Task: estimate the DD-PBE0 result for substitutional N at the O site in low-density amorphous InGaZnO$_{4}$ (ρ = 5.53 g/cm³) (at an O site originally bonded to Ga at 1.86 Å, Zn at 1.96 Å, In at 2.11 Å) (remark: a learned potential made the glass; not checked against measurements, and a related check on crystals missed; one site in one model).
Answer: (+/-) thermodynamic transition level below the conduction band edge 1.34 eV and (+/-) thermodynamic transition level above the valence band edge 2.44 eV

Q: What does r2SCAN+rVV10 give for the reaction Zn(OiPr)2* + 2 H* (on O) → Zn vacancy holding 2 H + Zn(OiPr)2(g) at a top Zn atom (originally bonded to 3 O) on bare wurtzite ZnO(10-10) (1.34 nm² cell) (remark: not checked against measurements)?
A: The etch product desorption energy is 3.98 eV.